Simulation summary

HfTi4N4 (space group C2/m), partner: Zn(0001) by r2SCAN+rVV10 => interfacial adhesion work W_adh with Zn(0001) at the r²SCAN+rVV10 level 1.51 J/m^2, wetting ratio with the zinc (0001) surface calculated using r2SCAN with the rVV10 van der Waals correction 1.267, interfacial energy γ with the zinc (0001) surface calculated using r2SCAN+rVV10 0.98 J/m^2
Ti2WSi6 (space group C222), partner: Zn(0001), face: (0 1 1) by r2SCAN+rVV10 => interfacial adhesion work W_adh with Zn(0001) at the r²SCAN+rVV10 level 2.16 J/m^2, wetting ratio with the zinc (0001) surface calculated using r2SCAN with the rVV10 van der Waals correction 1.816
Zr6NiGa2 (space group P-62m) by r2SCAN+rVV10 => interfacial adhesion work W_adh with Zn(0001) at the r²SCAN+rVV10 level 2.91 J/m^2, wetting ratio with the zinc (0001) surface calculated using r2SCAN with the rVV10 van der Waals correction 2.444
Ti3ZnN (space group Cmcm) by r2SCAN+rVV10 => interfacial adhesion work W_adh with Zn(0001) at the r²SCAN+rVV10 level 2.58 J/m^2, wetting ratio with the zinc (0001) surface calculated using r2SCAN with the rVV10 van der Waals correction 2.165
V12CoAl3 (space group Pmmm) by r2SCAN+rVV10 => interfacial adhesion work W_adh with Zn(0001) at the r²SCAN+rVV10 level 3.54 J/m^2
TiNiAu (space group I4mm) by r2SCAN+rVV10 => interfacial adhesion work W_adh with Zn(0001) at the r²SCAN+rVV10 level 2.74 J/m^2
Nb5Se4 (space group I4/m) by r2SCAN+rVV10 => interfacial adhesion work W_adh with Zn(0001) at the r²SCAN+rVV10 level 0.97 J/m^2, interfacial energy γ with the zinc (0001) surface calculated using r2SCAN+rVV10 0.46 J/m^2, wetting ratio with the zinc (0001) surface calculated using r2SCAN with the rVV10 van der Waals correction 0.818